Computed values

compound, space group, system, functional, remark, result
rhombohedral VTa2NbC4, R-3m, "(11-20)-oriented surface, 6.2 Å thick", HSE06 hybrid DFT, doubtful: it includes the strain energy of another functional's geometry, surface energy 3.43 J/m²
tetragonal Nb8Pt, I4/mmm, "(110)-oriented surface, 13.7 Å thick", r2SCAN meta-GGA, -, work function 4.52 eV
tetragonal Pr2Pt2In, P4/mbm, "(100)-oriented surface, 3.9 Å thick", GGA-PBEsol, -, surface energy 1.30 J/m²
Ba2CoN2, I4/mmm, "(001) surface, 19.0 Å film", r2SCAN meta-GGA, -, density of states within about 0.2 eV of the Fermi level 0.196 states/eV per atom; spin polarisation near the Fermi level 71.48 %; largest spin moment on one atom 2.137 μB
TiCo4Pt, F-43m, "Ir substituting for Co, 1 in 16", r2SCAN meta-GGA, doubtful, lattice constant a 6.709 Å; mean distance from the doped site to its 6 nearest neighbours 2.451 Å; change in volume per atom 1.986 %
monoclinic Au4Ag3In2, C2/m, "(100)-oriented surface, 8.8 Å thick", rev-vdW-DF2, doubtful, density of states within about 0.2 eV of the Fermi level 0.323 states/eV per atom
trigonal InMnGaF6, P312, "(11-20)-oriented surface, 8.1 Å thick", PBEsol+DMFT, -, largest lasting moment of a d shell in the paramagnet 4.923 μB; largest instantaneous moment of a d shell 4.930 μB
monoclinic Ge2Si5C, Cm, "(010)-oriented surface, 3.7 Å thick", r2SCAN meta-GGA, -, surface energy 0.98 J/m²
InGaAl3P5, R3m, "(11-20) surface, 5.9 Å film", DFT-LDA, doubtful: it includes the strain energy of another functional's geometry, surface energy 1.07 J/m²
monoclinic TiMoSe4, C2/m, "two-dimensional (2D) nanosheet, 1 layer thick", HSE03, -, calculated band gap 0.00 eV
tetragonal CaRu2As2, I4/mmm, "(100)-oriented surface, 8.3 Å thick", r2SCAN meta-GGA, -, mean distance to the nearest neighbour 2.529 Å; distance between the film's outermost nuclei 6.457 Å; shortest distance between two atoms 2.351 Å
monoclinic BaPt2GeBi, P21/m, "(100)-oriented surface, 9.5 Å thick", r2SCAN meta-GGA, -, surface energy 0.61 J/m²
Ag2GaAl6, C2/m, "neutral N interstitial, 27-atom cell", r2SCAN meta-GGA, -, largest shift of a host atom 0.368 Å
rhombohedral Au4AgZn2Al, R-3m, "Au_Zn[0], supercell of 32 atoms", HSE06 hybrid DFT, -, density of states within about 0.4 eV of the Fermi level 0.230 states/eV per atom
monoclinic LiTlHgTe2, C2/m, -, GGA-PBEsol, -, calculated smallest direct gap 0.693 eV
tetragonal ordered GaP0.8Sb0.2, I-4, -, GGA-PBEsol, without LO-TO splitting, highest zone-center phonon frequency 375 cm⁻¹
hexagonal Sc2N, P63mc, -, r2SCAN meta-GGA, -, formation energy -1.43 eV per atom
monoclinic PbCd5S6, Pm, "S_i[0], 24-atom simulation cell, with respect to the elemental phases", r²SCAN+SOC, doubtful: it includes the strain energy of another functional's geometry, formation energy 2.01 eV
hexagonal TiCrAlC, P-6m2, "(11-20)-oriented surface, 4.4 Å thick", r²SCAN+rVV10, -, work function 3.74 eV
monoclinic MgCd2Zn3O6, Pm, "H_i[0], 24-atom simulation cell, with respect to the elemental phases", GGA-PBEsol, -, formation energy 0.27 eV
MnZn2N3, Cmc21, -, MACE-MPA-0 (machine-learned potential), not the ground state, volume 11.7 Å³ per atom
CoRhF6, R-3, "(11-20) surface, 12.4 Å film", HSE06 hybrid DFT, -, electron affinity 7.81 eV
monoclinic In4AlN2As3, Cm, "Si_In (next to 4 As), substituted fraction x = 1/12", r²SCAN+SOC, doubtful: it includes the strain energy of another functional's geometry, substitution energy -0.07 eV
monoclinic Ba2CaRuSe6, C2/m, -, PBEsol+DMFT, -, calculated band gap 0.00 eV